Simulation summary

- Al14AuPt3Ti2 (I4/mmm): r²SCAN magnetic moment 0.00 μB/atom
- BaLiB3O6 (C2221): r²SCAN magnetic moment 0.00 μB/atom
- BiBaRbF6 (Cm): r2SCAN+U magnetic moment 0.00 μB/atom
- AlInP2 (Pmn21): HSE magnetic moment 0.00 μB/atom
- wurtzite-stannite ZnCu2SiSe4: HSE magnetic moment 0.00 μB/atom
- V3AlMg2Ag2O12 (Cc): GGA-PBEsol magnetic moment 0.00 μB/atom
- Ga2Mo3C (P4132): r²SCAN magnetic moment 0.00 μB/atom
- Ga2AgNaO4 (Pc): HSE magnetic moment 0.00 μB/atom
- ZnAu5 (R32): r²SCAN magnetic moment 0.00 μB/atom
- Al2PBr3 (I-42d): r²SCAN magnetic moment 0.00 μB/atom
- V8TaSn2GdO28 (P21/c): r²SCAN (remark: the magnetic order is undecided) magnetic moment 0.17 μB/atom
- SnGa2ZnAs4 (I-4): r2SCAN+rVV10 magnetic moment 0.00 μB/atom
- Mo2WC3 (P63/mmc): r²SCAN magnetic moment 0.00 μB/atom
- Be13C5N2 (Cm): r²SCAN magnetic moment 0.00 μB/atom
- Cs2BaF4 (I4/mmm): r²SCAN magnetic moment 0.00 μB/atom
- V12AgTm5K12Rb6O48 (C2/m): r²SCAN (remark: 4f moments left out) magnetic moment 0.00 μB/atom
- SnLi2H6 (P42/mnm): r²SCAN magnetic moment 0.00 μB/atom
- KMg2V4Si8O24 (P2): r²SCAN (remark: the magnetic order is undecided) magnetic moment 0.00 μB/atom
- AlGa6Zn2Ni9 (R-3): r²SCAN magnetic moment 0.00 μB/atom
- CaZn2Ge2 (I4/mmm): GGA-PBEsol magnetic moment 0.00 μB/atom
- HfScLaCaO6 (P21): r²SCAN magnetic moment 0.00 μB/atom
- GeSe2 (P42/nmc): r²SCAN magnetic moment 0.00 μB/atom
- spinel ZnGa2O4 (Fd-3m): HSEsol magnetic moment 0.00 μB/atom
- CaSr2Li4Si2N6 (C2/m): r²SCAN magnetic moment 0.00 μB/atom
- InNHCl (P21/c): HSE06+D3 magnetic moment 0.00 μB/atom
- In5Tl4KSe10 (I4/mcm): r2SCAN+rVV10 magnetic moment 0.00 μB/atom
- Ag2CuNa2CsSb2 (C2/m): r2SCAN+rVV10 magnetic moment 0.00 μB/atom
- CsSeS (C2/c): r2SCAN+rVV10 magnetic moment 0.00 μB/atom
- RbHf6Ti9C12O6 (P-31m): r²SCAN magnetic moment 0.00 μB/atom
- RbF·H2O (Pmma): r²SCAN magnetic moment 0.00 μB/atom
- BiCsO3 (Fd-3m): r2SCAN+rVV10 magnetic moment 0.00 μB/atom
- W3Ag4CaO12 (P2/c): r²SCAN magnetic moment 0.00 μB/atom